First-principles data

Within r²SCAN+rVV10, BiScO₄ (bismuth scandium oxide) [Cmmm, No. 65] is found to have a theoretical smallest direct band-gap energy E_g,dir of 0.77 eV. CaBeSiO₄ [Cc, No. 9] was studied in hybrid DFT (HSE06), where its theoretical smallest direct band-gap energy E_g,dir equals 6.87 eV. Within hybrid DFT (HSE06), Cs3Li2ScF8 [P-3m1] is found to have a theoretical smallest direct band-gap energy E_g,dir of 8.00 eV. Within hybrid DFT (HSE06), CsLaNi3Hf2Te6 [P31m] is found to have a theoretical smallest direct band-gap energy E_g,dir of 1.86 eV and a theoretical fundamental gap including spin–orbit effects of 1.17 eV. Ca₆SnO₈ (calcium tin oxide) [Fm-3m, No. 225] was studied in hybrid DFT (HSE06), where its theoretical smallest direct band-gap energy E_g,dir equals 4.94 eV, its mass per unit volume equals 3.75 g/cc and its decomposition energy (negative if stable) equals 3 meV/atom. Within hybrid DFT (HSE06), Sr₂Ga₂O₅ (strontium gallium oxide) [Pbca, No. 61] is found to have a theoretical smallest direct band-gap energy E_g,dir of 4.83 eV, a theoretical fundamental gap including spin–orbit effects of 4.83 eV, a mass per unit volume of 5.05 g/cc and a decomposition energy (negative if stable) of 8 meV/atom. Within hybrid DFT (HSE06), RaGe4O9 [P-6c2] is found to have a theoretical smallest direct band-gap energy E_g,dir of 4.90 eV, a mass per unit volume of 5.43 g/cc and a decomposition energy (negative if stable) of 11 meV/atom. Within DFT-PBEsol, CaZn₂Si₄As₆ [P312, No. 149] is found to have a theoretical smallest direct band-gap energy E_g,dir of 0.38 eV and a theoretical fundamental gap including spin–orbit effects of 0.00 eV. Pb₃WO₆ (lead tungsten oxide) [R3, No. 146] was studied in hybrid DFT (HSE06), where its theoretical smallest direct band-gap energy E_g,dir equals 3.55 eV, its theoretical fundamental gap including spin–orbit effects equals 2.99 eV, its mass per unit volume equals 9.02 g/cc and its decomposition energy (negative if stable) equals 76 meV/atom. Within hybrid DFT (HSE06), L-antimony(III) oxyfluoride is found to have a theoretical smallest direct band-gap energy E_g,dir of 4.67 eV, a theoretical fundamental gap including spin–orbit effects of 4.40 eV, a mass per unit volume of 4.83 g/cc and a decomposition energy (negative if stable) of -8 meV/atom. Within hybrid DFT (HSE06), PbSnW₂O₈ (lead tin tungsten oxide) [P2₁, No. 4] is found to have a theoretical smallest direct band-gap energy E_g,dir of 4.69 eV and a theoretical fundamental gap including spin–orbit effects of 4.21 eV. TbCuTe₂ (terbium copper telluride) [P3m1, No. 156] was studied in hybrid DFT (HSE06) (remark: 4f levels left out), where its theoretical smallest direct band-gap energy E_g,dir equals 2.03 eV and its theoretical fundamental gap including spin–orbit effects equals 0.81 eV.